Calculated properties

## Fe3Mn (space group R-3m)
MEAM (force field) results
volume: 11.9 A^3/atom